DFT results

r2SCAN+rVV10 predicts that Ir(111) with In on 1/4 of the lattice sites of the first layer (remark: the added element's arrangement is assumed) has an E<sub>vac</sub> − E<sub>F</sub> of 4.89 eV. PBEsol predicts that Cu(111) with Cr on 1/4 of the lattice sites of the first layer (remark: the added element's arrangement is assumed) has an E<sub>vac</sub> − E<sub>F</sub> of 4.72 eV. r2SCAN+rVV10//rev-vdW-DF2 predicts that the (111) facet of Rh<sub>2</sub>Si in Pnma (outer planes as cut: Rh/Rh/Rh/Rh at depths of 0.0/0.1/0.3/0.5 Å, axes: 5.5 × 3.9 × 7.4 Å) (remark: not checked against measurements) has an E<sub>vac</sub> − E<sub>F</sub> of 4.33 eV. r²SCAN gives decohesion at a (0001) layer of beryllium atoms substituting for ruthenium in Ru in P6<sub>3</sub>/mmc (Be coverage 3.95 atoms nm⁻² or 1 per 4 primitive 1×1 cells, no net cell charge, cleavage through a 2.13 Å interlayer gap, Be on the relaxed free surface after separation) an E<sub>vac</sub> − E<sub>F</sub> (of the face with Be) of 4.77 eV.